An O atom (bonded to 2 In, 1 Ga and 1 Zn; 3.27 Å from the defect) at an O vacancy (charge 0; the missing O was bonded to 2 In and 1 Zn; nearest metals In at 1.8 Å, In at 1.8 Å, Zn at 2.9 Å, Zn at 3.4 Å and Ga at 3.6 Å) in amorphous InGaZnO4 was studied in DFT (r2SCAN) (remark: such values missed their lab check; a learned potential made the glass), where its electric quadrupole coupling constant C_Q of the O-17 nucleus equals -3.40 MHz and its electric field gradient asymmetry parameter equals 0.27.